Simulation summary

crystal; case; functional; remark; Hf 4f7/2 relative binding energy (substrate line set to zero) [eV]; final-state component of the Hf 4f7/2 CLS (referenced to the substrate line) [eV]
monoclinic HfO2(-111) fluorinated to 18.3 F atoms/nm²; "surface Hf atom (bonded to 5 F and 2 O, and to Cl of the adsorbate; 1.1 Å below the adsorbate-free surface's top heavy atom) beside intact adsorbed AlCl3, coverage = 0.76/nm2"; r²SCAN ΔSCF on r²SCAN+rVV10 geometries; "its lab check passed, but had no case like this; the surface is metastable, as it has a lower form; a bond of the surface opens; less sure, as electrons probably drifted into a level that the hole pulls down; less sure for a transition metal in a compound"; 2.09; 0.28